Computed values

LaPdAsO [P4/nmm] by DFT (r2SCAN) -> theoretical density 7.47 g/cm3, ΔE vs. competing phases -43 meV/atom, E_coh 5.50 eV per atom, DOS at EF 0.37 per eV per atom
MgZr12TlC6Te4 [P-6] by DFT (r2SCAN) -> theoretical density 7.20 g/cm3, ΔE vs. competing phases 46 meV/atom, E_coh 6.18 eV per atom, DOS at EF 0.20 per eV per atom
Sr₃Ba₄IClF₁₂ [P-6, no. 174] by DFT (r2SCAN) -> theoretical density 5.03 g/cm3, ΔE vs. competing phases 49 meV/atom, E_coh 5.21 eV per atom
GaNiSi [Pnma, no. 62] by DFT (r2SCAN) -> theoretical density 6.39 g/cm3, ΔE vs. competing phases 80 meV/atom, E_coh 4.35 eV per atom, DOS at EF 0.22 per eV per atom
CH₃NH₃TlGe₂Cl₆ [P1, no. 1] by r2SCAN+rVV10 -> theoretical density 3.05 g/cm3, ΔE vs. competing phases 35 meV/atom, E_coh 3.39 eV per atom
ThSiSe [P4/nmm, no. 129] by DFT (r2SCAN) -> theoretical density 7.86 g/cm3, ΔE vs. competing phases 17 meV/atom, E_coh 5.71 eV per atom, DOS at EF 0.16 per eV per atom; vs experimental value: ThSiSe (tetragonal, P4/nmm): density 7.99 g/cm³ (X-ray density)
CoMg₃O₄ [Pm-3m, no. 221] by r2SCAN+U+rVV10 -> theoretical density 4.36 g/cm3, ΔE vs. competing phases -2 meV/atom
Pd₂AcAs₂ [I4/mmm, no. 139] by DFT (r2SCAN) -> theoretical density 9.53 g/cm3, ΔE vs. competing phases 36 meV/atom, E_coh 4.46 eV per atom, DOS at EF 0.30 per eV per atom
Th₃Te [P4/nmm, no. 129] by DFT (r2SCAN) -> theoretical density 10.51 g/cm3, ΔE vs. competing phases 115 meV/atom, E_coh 5.53 eV per atom, DOS at EF 1.20 per eV per atom
Na₂Si₂O₅ [Aem2, no. 39] by DFT (r2SCAN) -> theoretical density 2.38 g/cm3, ΔE vs. competing phases 14 meV/atom, E_coh 5.57 eV per atom; vs experimental value: Na2Si2O5 (phase not stated): density 2.496 g/cm³
CaKSCl [Pnma, no. 62] by DFT (r2SCAN) -> theoretical density 2.12 g/cm3, E_coh 3.99 eV per atom
OsSeS [R3, no. 146] by DFT (r2SCAN) -> theoretical density 10.20 g/cm3, ΔE vs. competing phases 20 meV/atom, E_coh 4.87 eV per atom
Mo₆Zn₇Ca₅O₃₀ [P1, no. 1] by DFT (r2SCAN) -> theoretical density 4.65 g/cm3, ΔE vs. competing phases 66 meV/atom, E_coh 5.22 eV per atom
Mg₃Se₂S [I-4m2, no. 119] by r2SCAN+rVV10 -> theoretical density 2.93 g/cm3, ΔE vs. competing phases 41 meV/atom, E_coh 3.83 eV per atom
CsTa2WS6 [P63/mcm] by DFT (r2SCAN) -> theoretical density 5.66 g/cm3, ΔE vs. competing phases -27 meV/atom, E_coh 5.52 eV per atom, DOS at EF 0.29 per eV per atom
WMnO₄ [Cmcm, no. 63] by r2SCAN+U -> theoretical density 5.84 g/cm3, ΔE vs. competing phases 74 meV/atom; vs experimental value: WMnO4 (huebnerite, P2/c): density 7.1 g/cm³
HgZn6O7 [P63] by r2SCAN+rVV10 -> theoretical density 6.77 g/cm3, ΔE vs. competing phases 33 meV/atom, E_coh 3.66 eV per atom
CaFeGeSb2(PO4)6 [R3] by r2SCAN+U -> theoretical density 3.71 g/cm3
Fe₃Mn₂O₂ [I4/mmm, no. 139] by DFT (r2SCAN) -> theoretical density 6.46 g/cm3, ΔE vs. competing phases 181 meV/atom, E_coh 4.64 eV per atom, DOS at EF 0.50 per eV per atom
TlLiNaKF₆ [P2₁, no. 4] by DFT (r2SCAN) -> theoretical density 4.46 g/cm3, E_coh 3.72 eV per atom
In₃Te₂ [P-3m1, no. 164], NM calculation by r2SCAN+rVV10 -> theoretical density 6.26 g/cm3, E_coh 2.84 eV per atom, DOS at EF 0.376 per eV per atom
IrZr₂ [I4/mcm, no. 140] by DFT (r2SCAN) -> theoretical density 10.19 g/cm3, ΔE vs. competing phases 33 meV/atom, E_coh 6.89 eV per atom, DOS at EF 0.97 per eV per atom
CrNa₂Ge₈Te₁₁ [P1, no. 1] by DFT (r2SCAN) -> theoretical density 5.71 g/cm3, ΔE vs. competing phases 84 meV/atom, E_coh 3.00 eV per atom, DOS at EF 0.32 per eV per atom
delafossite AgScO2 [R-3m] by DFT (r2SCAN) -> theoretical density 5.57 g/cm3, ΔE vs. competing phases -31 meV/atom, E_coh 5.63 eV per atom